{"formula": "Fe8CoNi3", "sg": "C2/m", "xc": "r2SCAN meta-GGA", "volume [Å³ per atom]": 11.6}
{"formula": "orthorhombic RuMn", "sg": "#51", "xc": "PET-OMat-S (machine-learned potential)", "volume [Å³ per atom]": 12.3}
{"formula": "4H-tin(IV) sulfide", "case": "biaxial ε_∥ = +4.5%, (0001) plane", "xc": "rev-vdW-DF2", "volume [Å³ per atom]": 24.1}
{"formula": "cubic ordered Mg0.5Cd0.5Cu", "sg": "#225", "xc": "HSE06 hybrid DFT", "volume [Å³ per atom]": 15.8}
{"formula": "tetragonal GaIr2Ta", "sg": "#139", "xc": "HSE12s", "volume [Å³ per atom]": 14.8}
{"formula": "rhombohedral AlAuS2", "sg": "#166", "xc": "DFT (PBEsol)", "volume [Å³ per atom]": 19.1}
{"formula": "cubic AgAuZrMg", "sg": "#216", "xc": "DFT-LDA", "volume [Å³ per atom]": 17.8}
{"formula": "rhombohedral YCaSeS", "sg": "#160", "xc": "TM", "volume [Å³ per atom]": 22.9}